Computed values

Co$_{4}$NiSi$_{10}$ [R$\bar{3}$m], biaxially strained by -1.5% in the (10$\bar{1}$0) plane; GGA-PBE; electronic DOS in a window of about ±0.4 eV centered on the Fermi energy: 0.286 states/eV per atom; energy difference ΔE with respect to the unstrained lattice: 5.585 meV per atom; avg. in-plane stress (+ = tension): -4.643 GPa